Simulation summary

Compound, Space group, System, Functional, Remark, Result
La₃Ag₂Al₄, C2/m, "(110) slab, d_slab = 8.5 Å", DFT-r2SCAN, -, mean nearest-neighbor separation 2.850 angstrom; film thickness (nucleus to nucleus) 6.536 angstrom; shortest nearest-neighbor distance 2.666 angstrom
SrGaSiH, P3m1, -, DFT-HSE06, -, computed largest spacing between adjacent energy levels near the Fermi level 0.969 eV; computed E_LUMO − E_HOMO 0.969 eV
ZnCuAl₄O₈, F4̄3m, -, DFT-PBEsol, -, DOS near EF (about ±0.4 eV) 0.247 states/eV per atom; spin polarization near EF -74.83 %; maximum spin magnetic moment on a single atom 0.617 μB; mixing enthalpy with respect to Fd3̄m ZnAl₂O₄ and Fd3̄m CuAl₂O₄ 2.281 meV per atom
Pd₄Au₅, -, "(100)-oriented slab, film thickness ~8 Å, {110}-oriented with respect to the parent cubic axes, Zn in place of the outermost Au", DFT-HSE06, -, DOS near EF (about ±0.2 eV) 0.308 states/eV per atom
TiTaAlN, P6̄m2, -, DFT-PBEsol, -, formation energy -1.05 eV/atom
W₄Mo₄Cr, Fmmm, -, DFT-PBEsol, -, compression modulus 297 GPa
ordered Mn₂Ga₀.₅Al₀.₅, Cmmm, "(100) slab, d_slab = 5.8 Å", HISS, -, net magnetization 2.55 μB per atom
YScZnIn, F-43m, "(110) surface, 5.0 Å film", MS1, -, DOS near EF (about ±0.2 eV) 1.317 states/eV per atom
In₂Al₅GaP₆Sb₂, Pm, -, DFT-HSE06, doubtful: it includes the strain energy of another functional's geometry, mixing enthalpy with respect to R3m InAl₃P₃Sb and R3m InGa₃P₃Sb -11.26 meV per atom
Sc₂Zr₂O₇, C2/m, -, MACE-MPA-0 (machine-learned potential), -, formation energy -3.48 eV/atom
Sc₅As₄Se, I4/m, "(110) slab, d_slab = 6.0 Å", DFT-HSE06, doubtful: it includes the strain energy of another functional's geometry, surface energy 1.24 J/m2
Pt2Te, P63/mmc, "(0001) surface, 4.3 Å film", HISS, doubtful: it includes the strain energy of another functional's geometry, surface energy 2.01 J/m2
Ti₅IrGa₂, I4/mmm, "Al substitutional on Ga (AlGa), 25% Al doping", DFT (LDA), -, DOS near EF (about ±0.4 eV) 0.875 states/eV per atom
UVC2, Pnma, "neutral U vacancy, 32-atom cell", DFT-r2SCAN, -, mean outward relaxation of the nearest neighbours around the defect 0.102 angstrom; maximum atomic displacement in the host lattice 0.135 angstrom
Zr4GaGe7, C2, "Pb substituting for Ga, 1 in 4", DFT-HSE06, -, substitutional energy 1.25 eV
InNiBi, F-43m, -, TM, -, DOS near EF (about ±0.4 eV) 0.464 states/eV per atom
Pt₃Bi₄Te₂, P31m, "(101̄0) slab, d_slab = 12.2 Å", DFT-HSE06, doubtful: it includes the strain energy of another functional's geometry, surface energy 0.61 J/m2
CoNi, -, "(001)-oriented slab, thickness ≈ 8 Å, indexed as {10-11} in the underlying hexagonal cell, Ir substituted for the outermost Co", HLE17, -, vacuum work function 5.83 eV
K₂NaRhF₆, Fm3̄m, "Ir substitutional on Rh (IrRh), 1/4 substitution", DFT-PBEsol, -, computed largest spacing between adjacent energy levels near the Fermi level 1.383 eV; computed E_LUMO − E_HOMO 1.383 eV
Ti₂MoSb, P4/mmm, "(110) slab, d_slab = 9.6 Å", DFT-PBEsol, -, DOS near EF (about ±0.2 eV) 0.894 states/eV per atom
Co₃NiB₄, Pm, -, PET-OMat-S (machine-learned potential), -, formation energy -0.35 eV/atom
LiLaGe₂, Pnma, "(001) slab, d_slab = 16.2 Å", DFT-r2SCAN, -, vacuum work function 3.42 eV
NiBiSe, P2₁3, "(001) slab, d_slab = 6.1 Å", PET-OMat-S (machine-learned potential), -, surface energy 0.37 J/m2
Zr₂Ti₂As₄Te₃Se, C2, -, N12, doubtful: it includes the strain energy of another functional's geometry, mixing enthalpy with respect to Imm2 ZrTiAs₂Te₂ and Imm2 ZrTiAs₂Se₂ 15.61 meV per atom